DFT results

We ran PET-OMAD-S (machine-learned potential) on LiCu2Si (Fm-3m) and found that its Hill-averaged shear modulus GH is 49.90 GPa, its E_VRH is 129.8 GPa, its C11 is 132.4 GPa, its C12 is 96.30 GPa, its C44 is 95.74 GPa and its polycrystalline Poisson's ratio ν (Hill average) is 0.300.